| crystal | space group | theory | median ħω of optical transitions [eV] |
|---|---|---|---|
| HfZrSi<sub>2</sub>C<sub>4</sub> | P3m1, #156 | HLE17 | 4.291 |